antifluorite Li2S (Fm-3m, No. 225) by HSE06 hybrid DFT -> calculated band gap 4.35 eV